rhombohedral bismuth iron oxide [R3c], cobalt substitutional on iron, 1 in every 6 substituted by PBE -> total spin magnetic moment of the cell 0.998 μ_B, highest spin moment of any atom 3.697 μ_B
LuCuS2 [P3m1], (11-20) surface, 7.6 Å film by PET-OMAD-S (machine-learned potential) -> specific surface energy 0.70 J m⁻²
TiRu, (110)-oriented film, around 9 Å in thickness by LDA -> a-axis length 3.022 Å, b-axis length 4.273 Å, average nearest-neighbor distance 2.557 Å, thickness excluding van der Waals radii 6.420 Å
VCrCl6, sheet by PBEsol -> highest Γ-point phonon frequency of the simulation cell 376.8 1/cm, highest spin moment of any atom 2.719 μ_B
Sn2Ge2Te3Se [Cm] by PBE -> ΔH_mix relative to SnGeTe2 (Pm) and SnGeSe2 (Pm) 4.364 meV per atom, highest Γ-point phonon frequency of the simulation cell 168.7 1/cm
ordered ZrSTe0.75Se0.25, 2D sheet by HSE06 -> calculated band gap 0.46 eV
tetragonal SnSi2(100) surface [I-4m2], 6.2 Å thick hydrogen-passivated film by SCAN -> ionization energy 4.81 eV
monoclinic MgSr2B2S6(100) surface [C2/m], thickness t = 4.8 Å by HSE06@PBE -> ionization energy 5.02 eV
trigonal ordered W0.5Mo0.5S0.5Te1.5 [P3m1] by r2SCAN+rVV10 -> a-axis length 3.444 Å, unit-cell parameter c 13.73 Å
tetragonal magnesium ditantalate [P4_2/mnm], niobium substitutional on tantalum, 1 in every 8 substituted by PET-MAD-S 1.6+D3(BJ) (machine-learned potential) -> ΔE_sub 0.86 eV
rhombohedral ordered Zn0.25Cd0.75Te0.75Se0.25 [R3m] by LDA -> incompressibility 51 GPa
rhombohedral MoPBr [R3m] by PBE+D3(BJ) -> a-axis length 3.220 Å, unit-cell parameter c 18.20 Å, ρ_calc 6.306 g/cc, average nearest-neighbor distance 2.486 Å, average interlayer spacing 6.066 Å